Simulation summary

formula & symmetry & functional & remark & result \\
\hline
Cd₃Al₃Sb₃SO₂ & #8 & SevenNet-l3i5 (machine-learned potential) & - & ΔE_f -0.62 eV atom⁻¹ \\
Cd₃HgMn₂Te₆ & #156 & r2SCAN+rVV10 & not the ground state & magnetic moment per atom 0.83 Bohr magnetons per atom \\